{"formula": "vapor-phase oxidative addition (OA) step W(CO)5 + HF → WHF(CO)5", "xc": "PW6B95-D3(BJ)//ωB97X-D3(BJ)", "remark": "the same calculation in ωB97M-V missed its lab check on transition metals' reaction enthalpies; the path may end in a higher isomer of the product", "molar reaction enthalpy ΔrH at T = 298 K [kJ mol⁻¹]": -54.6}